DFT results

compound, space group, theory, remark, result
In2La6Ni, #189, r2SCAN, -, net magnetic moment μ 0.10 Bohr magnetons per atom
HfInMgZn, #47, r2SCAN, -, nearest-neighbour Hf–Zn distance 2.98 angstrom; nearest-neighbour Mg–In distance 2.98 angstrom
C8H8N2O4S2, #14, r2SCAN+rVV10, -, absolute value of eQV_zz/h at the sulfur nucleus 33.1 MHz; highest-frequency S NQR line 18.5 MHz
Pt2RhSb, #123, r2SCAN, -, Re(ε) at 633 nm 9.6; imaginary dielectric function ε_2(633 nm) 42
Cu4ScY, #216, r2SCAN, -, ΔH_f -0.17 eV/atom
Cd2O6Rb2Te, #12, r2SCAN, -, electron effective mass along a direction 4° from the reciprocal axis c* 0.50 m_0; electron mass transverse to that direction 0.34 m_0
CuGaZr, #194, r2SCAN, -, ΔH_f -0.40 eV/atom
B2CaLaNi6Pd2, #191, r2SCAN, -, Drude plasma frequency 3.68 eV; rms electron group velocity at E_F 4.56 ×10⁵ m/s; ρ·λ 17.5 ×10⁻¹⁶ Ω m²; min. plasma freq. 3.20 eV; maximum plasma energy ħω_p 4.50 eV; electrical resistivity times electron mean free path (ρ·λ) for transport along the best axis 12.8 ×10⁻¹⁶ Ω m²
AgAl5Ga2, #139, r2SCAN, -, CIELAB lightness L* 95; colour parameter a* 0.00; yellowness (b*) 0.00; CIELAB chroma 0.00
AgBa6Rh2, #162, r2SCAN, -, modulus of elasticity in shear 7.4 GPa; elastic modulus 19.4 GPa; Poisson's ratio (μ) 0.31; density ρ 4.68 g/cm^3; inverse volume compressibility 16.9 GPa; universal elastic anisotropy index 0.46
Ba2LaO4Sr, #10, r2SCAN, -, absolute value of eQV_zz/h at the lanthanum nucleus 46.7 MHz; highest-frequency La NQR line 10.0 MHz
CsPrS4Ti, #11, HSE06, 4f levels left out, computed minimum direct energy gap 3.14 eV